First-principles data

bare Rh(111), reaction Ru(tmm)(CO)3 → C7H5O3Ru* + H* (by C-H scission; Ru(tmm)(CO)3 = tricarbonyl(trimethylenemethane)ruthenium) at a full inhibitor layer of (dimethylamino)trimethylsilane (bound by SiMe3(NMe2) → SiC5H14N* + ½ H2; 2.0 per nm²), less one molecule per cell,, 0.99 nm² cell | r²SCAN+rVV10 (remark: r2SCAN+rVV10's magnetism here may be an artefact) | q_Bader of the reacting Rh atom at the transition state 0.06 e | q_Bader of the reacting C atom at the transition state -0.23 e | q_Bader of the reacting H atom at the transition state 0.02 e